Calculated properties

ordered Hf0.5Zr0.5Fe in P4/mmm, No. 123 / r2SCAN / density of states at the Fermi level with spin-orbit coupling: 0.37 per eV per atom / cohesive energy with SOC: 5.29 eV/atom
Cu2Ag2Au3Zn4 in P-3m1 / r2SCAN / density of states at the Fermi level with spin-orbit coupling: 0.28 per eV per atom
Bi2GaY6 in P-62m, No. 189 / r2SCAN+rVV10 / density of states at the Fermi level with spin-orbit coupling: 0.71 per eV per atom
La2RhTl8 in P4/mmm, No. 123 / r2SCAN / density of states at the Fermi level with spin-orbit coupling: 0.49 per eV per atom
CsMnS3Th in Cmcm, No. 63 / r2SCAN+rVV10 / density of states at the Fermi level with spin-orbit coupling: 0.20 per eV per atom
C5ScTa4 in R-3m, No. 166 / r2SCAN / density of states at the Fermi level with spin-orbit coupling: 0.26 per eV per atom / cohesive energy with SOC: 7.97 eV/atom
Pt6SbZn in Fm-3m, No. 225 / r2SCAN / density of states at the Fermi level with spin-orbit coupling: 0.45 per eV per atom
Rh5AuAl4 in P4/mmm / r2SCAN / density of states at the Fermi level with spin-orbit coupling: 0.30 per eV per atom
FeMnNiTe3 in P2_1/m, No. 11 / r2SCAN+rVV10 / density of states at the Fermi level with spin-orbit coupling: 0.45 per eV per atom
ZrPt in Pm-3m / r2SCAN / density of states at the Fermi level with spin-orbit coupling: 0.89 per eV per atom / cohesive energy with SOC: 6.33 eV/atom
Ca2InNSn in P4/mmm, No. 123 / r2SCAN / density of states at the Fermi level with spin-orbit coupling: 0.28 per eV per atom
Pt2Sb3Sn in Pm, No. 6 / r2SCAN / density of states at the Fermi level with spin-orbit coupling: 0.22 per eV per atom